| formula | symmetry | case | method | remark | result |
|---|---|---|---|---|---|
| a-Si2N2O with 1.7 NH2/nm², 3.4 OH/nm² and 3.4 NH/nm² | - | surface N atom (bonded to 2 H and Si, and to Hf of the adsorbate; level with the adsorbate-free surface's top heavy atom; one of 2 alike) beside intact adsorbed HfCl4, adsorbed at a surface density of 0.85 × 10¹⁴ per cm² | r2SCAN ΔSCF on r2SCAN+rVV10 geometries | its lab check passed, but had no case like this; one small patch, and a learned potential made the glass; the surface is metastable, as it has a lower form | N 1s binding energy (referenced to the vacuum level of the adsorbate-free surface, calibrated to one measured line) 404.41 eV; binding energy offset of the nitrogen 1s photoemission peak from the substrate's own peak 2.21 eV; ΔBE_initial(N 1s) vs. substrate peak 1.46 eV; screening component of the substrate-referenced nitrogen 1s binding-energy shift 0.75 eV |
| N2TaTi | I41/amd | beryllium diffusion via vacancies, ordered compound, not a random alloy, X_N–V_N pair (X = migrating atom) | optB86b-vdW on r2SCAN geometries | the same calculation in r2SCAN missed its lab check | activation energy of diffusion at a fixed vacancy concentration 1.99 eV |
| the reaction CCHCH2CHCCHCHCO* → CHCHCCHCH2CHC* + CO* on Pt(111) | - | - | r2SCAN+rVV10//rev-vdW-DF2 | the same calculation in rev-vdW-DF2 missed its lab check | transition-state energy relative to the adsorbed reactant 0.89 eV |
| clean Mo(110) | - | band of the C-H stretch of CH3 bonded to N (the higher in wavenumber of 2 such; 2 modes per cell) at the reacting site before the step NMe2* + H* → HNMe2 (earlier: HNMe2 dissociates at a bond to H), 1.1 nm² surface cell | PBEsol | not checked against measurements | out-of-plane IR intensity per cell 49 km/mol |
| polar orthorhombic HfO2 | Pca21 | complex formed by a silicon-on-hafnium substitution and an oxygen vacancy defect, charge -3, spin 1/2, on the O site with 3 Hf at a mean 2.10 Å, about C1 symmetry, nucleus: Hf with 6 O at 2.03 to 2.23 Å, 3.14 Å from the atom with the most spin | r2SCAN on HSE06 geometries | hardly checked against measurements for such a metal; the electron may be partly the host's own; the orbital term is left out, and may be large; the isotropic part lacks core polarization | ¹⁷⁷Hf isotropic hyperfine parameter a_iso 197 MHz; ¹⁷⁷Hf anisotropic hyperfine parameter b (A∥ = a + 2b) 9.37 MHz |
| bilayer of WSiGeN4 (N-Si-N-W-N-Ge-N from the bottom) on MoSi2N4 in AbBcBbA CaAbAaC stacking | - | stacking listed bottom to top, anions in uppercase, layers strained to a common in-plane lattice constant | rev-vdW-DF2 | not checked against measurements | ΔE w.r.t. AbBcBbA BcCaCcB stacking -0.04 meV per unit cell; interlayer separation measured between the facing planes of atoms 2.993 Å; dipole potential step (upper vacuum relative to lower vacuum) -699.0 mV; interlayer shear mode of rigid layers 16.3 cm⁻¹; out-of-plane rigid-layer mode frequency 29.2 cm⁻¹ |
| [Te(C4H4O6)(OH)2] species in an aqueous medium | - | seesaw, singlet, ligand bound by 1 alcohol O and 1 carboxyl O, protonated at alcohol O and carboxyl O; ligand, in any protonation state: L-tartrate | ωB97M-V/SMD//B3LYP-D4 with no outer waters | - | q_IAO(Te) 2.13 e; IAO charge on the (2R,3R)-tartrate ligand -1.23 e; average IAO charge per hydroxide ligand -0.45 e; highest IAO charge on any H atom 0.426 e |
| 4H-SiC | P63mc | C on Si's site next to S on C's site, in its lowest form at each charge | DD-r2SCAN | not checked against measurements | algebraically smallest eigenvalue of Pij, the elastic dipole tensor, in the 0 charge state (positive if the crystal expands) -3.8 eV; middle principal value of the elastic dipole tensor Pij at q = 0 (positive = expands the crystal) -3.0 eV; highest principal component of the elastic dipole tensor, P_max (charge state 0, positive for expansion of the host) 14.3 eV |
| ZnEt2 adsorbed on GaN(0001), with H on three in four of the top Ga atoms | - | coverage 0.95 per nm², intact | r2SCAN+rVV10 | partly dissociated, with a bond stretched by over 18%; the slab has an unscreened polarization field; at best metastable, as a reacted form is lower in r2SCAN+rVV10; a bond of the surface opens | surface preparation energy (distortion to the adsorption geometry) 1.52 eV; energy cost of distorting the adsorbate from its free geometry to its adsorbed geometry 2.65 eV; adsorbate-surface interaction energy relative to the deformed fragments -5.79 eV; Ec^nl contribution to E_ads -0.62 eV |
| amorphous phase of In-Ga-Zn-O with 2:1:1 cation stoichiometry | - | O atom (bonded to 1 In and 2 Ga; 2.72 Å from the defect) at an O vacancy with one H 3.4 Å away (charge -1; as H on metal; the missing O was bonded to 3 In and 1 Zn; the metals nearest to the vacant site are Ga at 1.6 Å, In at 1.7 Å, In at 2.4 Å, Zn at 3.0 Å and In at 3.6 Å) | r²SCAN | such values missed their lab check; a learned potential made the glass; metals trap two of the electrons, and in HSE06 such forms are almost never as stable as charge +1 | ¹⁷O quadrupole coupling C_Q (eQV_zz/h) 4.72 MHz; electric field gradient asymmetry parameter 0.57 |
| α-cristobalite SiO2(101) surface with 4.9 single silanol groups per nm² | - | band of the Si-O stretch of OH bonded to Si (mixed with the motion of the slab's own bonds; bend of OH bonded to Si; the higher in wavenumber of 2 such; 6 modes per cell) at the reacting site after the step O-SiMe3* + BCl3 → O-BCl2* + SiMe3Cl (earlier: SiMe3(NMe2) binds at O-H and loses NMe2 as HNMe2), 1.6 nm² surface cell | r2SCAN+rVV10 | such values missed their lab check in r2SCAN+rVV10; the product may have lower forms | harmonic band position averaged over modes with intensities as weights 969 cm⁻¹; ν̃_harm with H replaced by ²H 940 cm⁻¹ |
| CH3OH adsorbed on Ir(111) precovered with 3.1 acac per nm² | - | 1.61 nm² cell, acac: acetylacetonate | r2SCAN+rVV10//rev-vdW-DF2 | the same calculation in rev-vdW-DF2 missed its lab check on clean surfaces; the layer has a lower arrangement that the search missed; the search may have missed a lower arrangement of the layer; the clean surface's cell may differ in width; it binds differently on the clean surface | shift in adsorption energy vs. the clean surface (positive if weaker) 0.38 eV |
| reaction TaH3Cp2(g) + Si2H6(g) → TaSi2(s) + 2 CpH(g) + 7/2 H2(g) | - | - | RPBE//rev-vdW-DF2 | this method missed its lab check, putting depositions too far uphill | electronic energy of reaction -0.79 eV; reaction free energy ΔG(T = 200 °C, pi = 1 bar for each gas) -2.88 eV; reaction free energy ΔG(T = 300 °C, pi = 1 bar for each gas) -3.31 eV; reaction free energy ΔG(T = 400 °C, pi = 1 bar for each gas) -3.73 eV |
| dimerized Ge(100) (2×1) fully covered by OH/H pairs, one per dimer, with the OH groups in line along one side of the row | - | C atom (in C2H5Zn; bonded to 3 H and C) of reacted ZnEt2 (split into C2H6OZn (with OH from the slab, on O) and C2H5 (on Ge)), adsorbed at a surface density of 0.78 × 10¹⁴ per cm² | r2SCAN+rVV10 | other products may be lower | minimum C–H bond length 1.09 Å; maximum C–H bond length 1.10 Å; C-C bond distance 1.53 Å; z coordinate relative to the highest non-hydrogen atom of the slab without adsorbate 1.7 Å |
| Hf(cyclo[CCHCHCHCH])(CH3)2Cp adsorbed on Hf/N-terminated HfN(100) | - | - | rev-vdW-DF2 | this method missed its lab check | formation energy with Hf(s), CH4(g) and H2(g) as reference states 8.50 eV |
| Ba-doped monoclinic Hf0.5Zr0.5O2 (P21/c) with Ba on 6.25% of cation sites and charge-compensating vacancies on 3.12% of O sites | - | lattice-matched to the polar phase's (111) plane under 0% biaxial strain, own minimum-energy orientation, cation disorder from a single Hf15Zr15Ba2O62 SQS | r2SCAN+rVV10 | - | mean net Bader charge of Ba 1.54 e; mean net Bader charge of Hf 2.71 e; mean net Bader charge of Zr 2.67 e; mean net Bader charge of O -1.35 e |